{"compound": "Zr3GaO", "space_group": "Cmcm", "method": "DFT-r2SCAN", "Drude plasma frequency calculated with r2SCAN [eV]": 3.39, "r2SCAN square-wire resistivity ρ (w = 8 nm, T = 300 K) [uOhm cm]": 28.4, "r2SCAN electron-phonon resistivity at 77 K in the Ziman approximation [uOhm cm]": 5.68, "Drude relaxation time at 300 K (r2SCAN) [fs]": 10.2, "temperature coefficient of the phonon-limited resistivity at 300 K in r2SCAN [% per K]": 0.375, "resistivity ratio of the least conductive to the most conductive direction at the r2SCAN level": 6.10}
{"compound": "ThIr2Ge2", "space_group": "P4/nmm", "method": "DFT-r2SCAN", "Drude plasma frequency calculated with r2SCAN [eV]": 3.55, "r2SCAN square-wire resistivity ρ (w = 8 nm, T = 300 K) [uOhm cm]": 64.4, "r2SCAN electron-phonon resistivity at 77 K in the Ziman approximation [uOhm cm]": 13.60, "Drude relaxation time at 300 K (r2SCAN) [fs]": 5.6, "temperature coefficient of the phonon-limited resistivity at 300 K in r2SCAN [% per K]": 0.349, "resistivity ratio of the least conductive to the most conductive direction at the r2SCAN level": 5.02}